{"formula": "Pt(111) (clean surface)", "case": "surface Pt atom (bonded to H and 9 Pt; 0.2 Å above the adsorbate-free surface's top heavy atom) beside reacted HBr (split into Br (on Pt) and H (on Pt)), coverage 0.94 per nm²", "xc": "r2SCAN ΔSCF on r2SCAN+rVV10 geometries", "remark": "other products may be lower", "Pt 4f7/2 binding energy (referenced to the Fermi level, calibrated to one measured line) [eV]": 71.66, "Pt 4f7/2 relative binding energy (substrate line set to zero) [eV]": 0.60, "Pt 4f7/2 XPS shift due to initial-state effects, measured from the substrate's own peak [eV]": 0.13, "final-state term of ΔEB(Pt 4f7/2) relative to the substrate peak [eV]": 0.47}